| compound | space group | case | functional | remark | result |
|---|---|---|---|---|---|
| 3R-copper indium oxide | - | neutral O-site vacancy (VO), 28-atom cell, μ_i = μ_i(pure element) | PBE+D4 | doubtful: it includes the strain energy of another functional's geometry | defect formation energy 3.36 eV |
| rhombohedral InSbTe3 | R3m | sheet, 2-layer | PBE+D3(BJ) | - | mean nearest-neighbor separation 2.980 angstrom; height difference Δz between the highest and lowest atoms 16.92 angstrom; average interlayer spacing 9.810 angstrom |